Calculated properties

Within r2SCAN+rVV10, a boron dopant on a tellurium site in alpha-bismuth(III) telluride (site 6c, coordination 3 Bi + 2 Te, d_mean = 3.36 Å) is found to have a closest boron–tellurium distance, charge state +5 of 2.17 Å, a B off-site displacement, q = +5 of 4.18 Å, a closest boron–tellurium distance, charge state +4 of 2.18 Å and a B off-site displacement, q = +4 of 3.36 Å.

Within r2SCAN+rVV10, a boron dopant on a molybdenum site in 2H-molybdenum ditelluride (remark: this charge state isn't settled) is found to have a closest boron–tellurium distance, charge state 0 of 2.24 Å, a B off-site displacement, q = 0 of 0.95 Å, a closest boron–tellurium distance, charge state -1 of 2.23 Å and a B off-site displacement, q = -1 of 0.92 Å.